Simulation summary

Compound & Space group & System & Theory & Remark & net magnetic moment of the simulation cell (spin only) [μB] & max. atomic spin moment m$_s$ [μB] \\
\hline
FeSi-type RuSi & #198 & cobalt-on-silicon substitution ($\mathrm{Co_{Si}}$), 1 in 16 & r2SCAN+rVV10 & doubtful: the moment doesn't fit the electron count, so bands are partly filled on this k-mesh & 4.479 & 2.292 \\